Ni (nickel) (Fm-3m, no. 225), close-packed B-type step (triangular microfacet) on the (111) surface, 1 ML high, unreconstructed | PBEsol (remark: the same calculation in r2SCAN+rVV10 missed its lab check) | step formation energy per length (extrapolated to an isolated step from terraces 4.9 to 13.4 Å wide) 169.3 meV/Å
Ir (iridium) (Fm-3m, no. 225), step edge parallel to [001] between (110) terraces, 1 ML high, unreconstructed | RPBE on rescaled PBEsol geometries (remark: the same calculation in r2SCAN+rVV10 missed its lab check; not converged with the slab's thickness or the k-mesh) | step formation energy per length (extrapolated to an isolated step from terraces 4.1 to 14.9 Å wide) 61.5 meV/Å
WSi2 (tungsten silicide), step edge parallel to [001] between (110) terraces, C11b type, unreconstructed surface, single-layer step | LDA on rescaled PBEsol geometries (remark: the same calculation in r2SCAN+rVV10 missed its lab check) | step formation energy per length (extrapolated to an isolated step from terraces 4.5 to 11.3 Å wide) 138.1 meV/Å
Pt (platinum) (Fm-3m, no. 225), step edge parallel to [010] between (100) terraces, 1 ML high, unreconstructed | RPBE on rescaled PBEsol geometries (remark: the same calculation in r2SCAN+rVV10 missed its lab check) | step formation energy per length (extrapolated to an isolated step from terraces 5.9 to 13.7 Å wide) 28.9 meV/Å